Calculated properties

MgZrCo2Ni2 (space group Imm2), 1 + 1 superlattice / rVV10 / magneto-crystalline anisotropy energy per atom (positive values indicate an easy axis) 0.000 meV/atom / magnetocrystalline anisotropy energy per unit volume (positive values favor an easy axis) 0.001 MJ/m³ / element-resolved orbital moment for the most magnetic element 0.060 μB / ν_H 0.296 / longitudinal acoustic velocity (polycrystalline average) 5.894 km s⁻¹ / transverse elastic wave velocity in the polycrystal 3.173 km s⁻¹
WFePt2 (space group P4/mmm) / LDA (remark: doubtful) / magneto-crystalline anisotropy energy per atom (positive values indicate an easy axis) 0.244 meV/atom / magnetocrystalline anisotropy energy per unit volume (positive values favor an easy axis) 2.802 MJ/m³
SnAgCo2 (space group No. 123) / PBEsol (remark: doubtful) / magneto-crystalline anisotropy energy per atom (positive values indicate an easy axis) -0.136 meV/atom
Pt4Fe2WMo (space group No. 123), 2 + 2 superlattice / PBEsol (remark: doubtful: the k-mesh, or the interpolation on it, may be too coarse) / magneto-crystalline anisotropy energy per atom (positive values indicate an easy axis) 0.260 meV/atom / magnetocrystalline anisotropy energy per unit volume (positive values favor an easy axis) 2.930 MJ/m³
Ta4MoWFe2 (space group P4/mmm), 1 + 1 superlattice / PBEsol (remark: doubtful) / magneto-crystalline anisotropy energy per atom (positive values indicate an easy axis) 0.194 meV/atom / magnetocrystalline anisotropy energy per unit volume (positive values favor an easy axis) 2.045 MJ/m³
CrHfC2 (space group I41/amd) / LDA (remark: doubtful) / magneto-crystalline anisotropy energy per atom (positive values indicate an easy axis) 0.002 meV/atom / magnetocrystalline anisotropy energy per unit volume (positive values favor an easy axis) 0.028 MJ/m³ / element-resolved orbital moment for the most magnetic element 0.003 μB